formula & space group & system & functional & remark & formation energy [eV] \\
\hline
C1 N6 Ti7 & C2/m & neutral v$_{Ti}$ center (site 3 of 4), 42-atom supercell, referenced to the pure elements & DFT (r2SCAN) & - & 3.09 \\
Ti5Co & P63/mmc & neutral Ti vacancy (12-fold site), 36-atom cell, Ti-rich & DFT (PBEsol) & - & 1.42 \\
Sr-Ir-Cu-Zn compound SrIrCuZn & R3m & neutral Ir$_{Zn}$ center, 32-atom supercell, referenced to the pure elements & hybrid DFT (HSE06) & doubtful: it includes the strain energy of another functional's geometry & 0.12 \\
yttrium indium nitride (Y$_3$InN$_2$) & P6$_3$/mmc & neutral Y$_{i}$ center, 36-atom supercell, referenced to the pure elements & DFT (LDA) & doubtful: it includes the strain energy of another functional's geometry & 0.13 \\
ordered Mg$_{0.25}$Hg$_{0.75}$Te & Pmn2$_1$ & neutral v$_{Te}$ center (site 1 of 3), 32-atom supercell, referenced to the pure elements & PET-OMat-S (machine-learned potential) & - & 1.34 \\
Br1 Fe1 O1 & P2/c & neutral v$_{Br}$ center, 24-atom supercell, referenced to the pure elements & hybrid DFT (HSE06) & doubtful: it includes the strain energy of another functional's geometry & 1.74 \\
Fe-Pt-Pd-Ni compound Fe$_3$Pt$_4$PdNi$_4$ & Pm & neutral v$_{Ni}$ center (next to 4 Fe, 2 Ni, 2 Pd and 4 Pt), 24-atom supercell, referenced to the pure elements & PET-OMat-S (machine-learned potential) & - & 1.45 \\
yttrium scandium indium nitride (YSc$_4$InN$_6$) & P3m1 & neutral In$_{Sc}$ center (site 1 of 4), 36-atom supercell, referenced to the pure elements & DFT (PBEsol) & - & 4.56 \\
Ga6PAs2Sb3 & Cm & neutral P-on-Ga antisite (next to 2 As and 2 Sb), 36-atom cell, from the pure elements & r2SCAN+SOC & doubtful: it includes the strain energy of another functional's geometry & 2.21 \\
yttrium nickel tin germanide (Y$_2$Ni$_4$SnGe$_3$) & P$\bar{4}$m2 & neutral Ge$_{i}$ center, 30-atom supercell, referenced to the pure elements & DFT (r2SCAN) & - & 2.41 \\
Zr4Ru & I4/m & neutral Ru vacancy, 25-atom cell, Ru-rich & DFT (r2SCAN) & - & 2.13 \\
Cd4 Hg3 Se1 Te6 & P1 & neutral v$_{Te}$ center (site 1 of 6), 28-atom supercell, referenced to the pure elements & PET-MAD-S 1.6 (machine-learned potential) & - & 1.91 \\
lithium thallium bismuth chloride (Li$_2$TlBiCl$_6$) & R$\bar{3}$ & neutral v$_{Cl}$ center, 30-atom supercell, referenced to the pure elements & DFT (r2SCAN) & - & 2.94 \\
Fe-Co-Pt-Ni compound FeCo$_2$PtNi$_4$ & P4mm & neutral Pt$_{Ni}$ center (next to 4 Co, 4 Ni and 4 Pt), 32-atom supercell, referenced to the pure elements & DFT (PBEsol) & - & 0.26 \\
Hf-Ru-Pd-Ga compound HfRuPdGa & I$\bar{4}$m2 & neutral Ga$_{Pd}$ center, 32-atom supercell, referenced to the pure elements & PET-MAD-S 1.6 (machine-learned potential) & - & 1.89 \\
Sc-Ir-Ag compound Sc$_4$IrAg$_3$ & R$\bar{3}$m & neutral v$_{Sc}$ center (next to 5 Ag, 3 Ir and 6 Sc), 32-atom supercell, referenced to the pure elements & DFT (r2SCAN) & doubtful & 2.30 \\
HfRh6Sb & P4/mmm & neutral Sb vacancy, 32-atom cell, from the pure elements & DFT (LDA) & doubtful: it includes the strain energy of another functional's geometry & 4.32 \\
hafnium nickel arsenide (HfNi$_2$As$_2$) & P$\bar{3}$m1 & neutral v$_{As}$ center, 30-atom supercell, referenced to the pure elements & hybrid DFT (HSE06) & doubtful: it includes the strain energy of another functional's geometry & 3.83 \\
iridium gallium oxide (IrGaO$_4$) & I4$_1$md & neutral O$_{i}$ center, 24-atom supercell, referenced to the pure elements & DFT (r2SCAN) & - & 3.36 \\
Al2 Co1 Mn2 Ni2 Pt1 & P$\bar{4}$m2 & neutral Al$_{Pt}$ center, 32-atom supercell, referenced to the pure elements & DFT (r2SCAN) & doubtful: it includes the strain energy of another functional's geometry & 1.46 \\
Po3 Rb2 & Cc & neutral v$_{Rb}$ center (site 1 of 2), rubidium-rich, 30 atoms/cell & hybrid DFT (HSE06) & doubtful: it includes the strain energy of another functional's geometry & 2.60 \\
scandium carbide (Sc$_2$C) & R$\bar{3}$m & neutral v$_{C}$ center, scandium-rich, 36 atoms/cell & SevenNet-l3i5 (machine-learned potential) & - & -0.56 \\
Cd1 Ge1 Hg1 Se4 & I$\bar{4}$ & neutral v$_{Hg}$ center, 35-atom supercell, referenced to the pure elements & AM05 & doubtful: it includes the strain energy of another functional's geometry & 2.47 \\
AuCu2 & P63/mmc & neutral Cu vacancy (6-fold site), 36-atom cell, Cu-rich & BEEF-vdW & doubtful: it includes the strain energy of another functional's geometry & -0.02 \\
Y-Pd-Al compound YPd$_3$Al$_2$ & P6$_3$/mmc & neutral v$_{Pd}$ center (4-fold site), 36-atom supercell, referenced to the pure elements & optPBE-vdW & doubtful: it includes the strain energy of another functional's geometry & 2.05 \\
Ir3RhAl6 & P3m1 & neutral Al vacancy (site 1 of 6), 30-atom cell, from the pure elements & OFR2 & - & 3.29 \\
C5 Mo1 Si2 Ta2 & P3m1 & neutral C$_{Mo}$ center, 40-atom supercell, referenced to the pure elements & r2SCAN+SOC & doubtful: it includes the strain energy of another functional's geometry & 2.53 \\
calcium ruthenium lead oxide (CaRuPb$_2$O$_6$) & P2$_1$/c & neutral v$_{Pb}$ center, 40-atom supercell, referenced to the pure elements & DFT (PBEsol) & - & 2.60 \\
HfTaNi6 & P-6m2 & neutral Ni vacancy (site 2 of 2), 24-atom cell, from the pure elements & DFT (r2SCAN) & - & 1.82 \\
molybdenum manganese gallium carbide (Mo$_3$MnGa$_2$C$_2$) & P3m1 & neutral v$_{Mo}$ center (site 1 of 3), 32-atom supercell, referenced to the pure elements & DFT (r2SCAN) & - & 1.53 \\
Co2AlGe & Fm-3m & neutral Al-on-Ge antisite, 32-atom cell, from the pure elements & optB86b-vdW & doubtful: it includes the strain energy of another functional's geometry & -1.23 \\
calcium antimonide (CaSb$_3$) & C2/m & neutral v$_{Ca}$ center, antimony-rich, 32 atoms/cell & r2SCAN+D3(BJ)-ATM & doubtful: it includes the strain energy of another functional's geometry & 1.22 \\